one-shot HSE06 on r2SCAN+rVV10 orbitals and geometries gives a free-standing (100) film of 4 cation layers cut from polar orthorhombic (Pca21) Hf0.5Zr0.5O2 (polar axis c, Hf and Zr in alternate planes, with 2 × (O replaced by 2 F) on each face per 26 Å² cell) (remark: not checked against measurements; the bare film is only metastable) an E_sub per substitution of 2 F for one O on the pristine slab, using HF and producing H2O (negative when energetically favoured) of -1.988 eV and an ionization energy shift with respect to the bare film (referenced to the bulk band edge, average of both faces) of 1.62 eV.
PBEsol on r2SCAN+rVV10 geometries predicts that an isolated slab with 6 metal-atom layers built from bulk ferroelectric Pca21 ZrO2 in the (010) orientation (polar along c, each face carrying 1 HCl per 27 Å² surface cell) (remark: not checked against measurements; the bare film is only metastable) has a ΔE_ads per HCl vs. the bare slab (exothermic if negative) of -1.904 eV.
r2SCAN on r2SCAN+rVV10 geometries predicts that a free-standing (011) film of 8 cation layers cut from polar orthorhombic (Pca21) HfO2 (polar axis c, with 3 × (O replaced by NH) on each face per 37 Å² cell) (remark: not checked against measurements; includes the effect of the field from its faces' net charge; the bare film is only metastable; it may have no barrier to the lower form; only metastable) has a surface functionalization energy per O replaced by NH (from the bare film, reactant NH3, byproduct H2O, negative if downhill) of 0.989 eV.